r2SCAN run on L12 NiPt3 finished: zero point swelling = 0.32 % of volume, volume at 300 K = 14.43 Å³/atom, density at 300 K = 18.52 g/cm³, static bulk modulus = 251 GPa, bulk modulus at 0 K = 247 GPa, bulk modulus at 300 K = 238 GPa